Ga$_3$Tl$_3$Se$_4$Te$_2$, atomically thin sheet | r2SCAN meta-GGA | formation energy from the elements -0.37 eV atom⁻¹
cesium cyanide [R3m, #160] | PET-OMat-S (machine-learned potential) | volume 26.6 Å^3/atom
CoFe$_7$ [Fm$\bar{3}$m, #225] | PBEsol+SOC | net magnetization 2.47 μB/atom
InMnNb$_6$ [Pm$\bar{3}$, #200] | HSE06 hybrid DFT | average DOS within approximately ±0.2 eV of the Fermi level 0.483 states/eV per atom